crystal; system; method; remark; C_Q(⁷¹Ga) [MHz]
a-InGaZnO4 (cooling rate 3 K/ps); "Ga atom (bonded to 4 O; 3.26 Å from the defect) at an O vacancy (charge +2; the missing O was bonded to 2 In, 1 Ga and 1 Zn; nearest metals Zn at 2.0 Å, In at 2.4 Å, Ga at 2.6 Å, In at 2.8 Å and Zn at 3.2 Å)"; LAK on r2SCAN geometries; "such values missed their lab check; a learned potential made the glass"; 9.3